{"compound": "NiWO4", "space_group": "P2/c", "method": "DFT-LDA", "remark": "not the ground state; doubtful: it includes the strain energy of another functional's geometry", "formation energy [eV/atom]": -1.94, "lab value": "formation enthalpy = -1128.8 kJ/mol (monoclinic, 298 K)"}
{"compound": "BaWN₃", "space_group": "C2/m, No. 12", "method": "r²SCAN", "formation energy [eV/atom]": -0.79}
{"compound": "ordered Sr₀.₅Ca₀.₅O", "space_group": "I4₁/amd, No. 141", "method": "GGA-PBEsol", "formation energy [eV/atom]": -2.90}
{"compound": "Sr₂CdPbS₄", "space_group": "P2/m, No. 10", "method": "PET-OMAD-S (machine-learned potential)", "formation energy [eV/atom]": -1.33}
{"compound": "K4SiGeP4", "space_group": "I222", "method": "r²SCAN", "formation energy [eV/atom]": -0.55}
{"compound": "YScSi", "space_group": "P4/nmm, No. 129", "method": "HSE", "formation energy [eV/atom]": -0.76}
{"compound": "ordered Hf₁.₅Ti₀.₅Ge", "space_group": "Fmm2, No. 42", "method": "GGA-PBEsol", "formation energy [eV/atom]": -0.68}
{"compound": "BaTiAs₂O₈", "space_group": "P3̄, No. 147", "method": "GGA-PBEsol", "formation energy [eV/atom]": -2.14}
{"compound": "KScZr₂O₆", "space_group": "Imm2, No. 44", "method": "revTPSS", "remark": "doubtful: it includes the strain energy of another functional's geometry", "formation energy [eV/atom]": -3.12}
{"compound": "Mg₃ZnS₃Te", "space_group": "Pm, No. 6", "method": "r²SCAN", "formation energy [eV/atom]": -1.35}
{"compound": "NaLaYAg", "space_group": "P4mm, No. 99", "method": "PET-OMat-S (machine-learned potential)", "formation energy [eV/atom]": -0.04}
{"compound": "Nb₃RuCN₂", "space_group": "Imm2, No. 44", "method": "GGA-PBEsol", "formation energy [eV/atom]": -0.69}